Calculated properties

## cubic ordered Ga<sub>0.875</sub>Al<sub>0.125</sub>As (No. 216), substitutional F on the As site, ordered alloy, 16e, local environment 1Al+3Ga, average bond 2.45 Å
r2SCAN results
Bader charge of the F atom in charge state +2: -0.92 e
Bader charge of the F atom in charge state 0: -0.94 e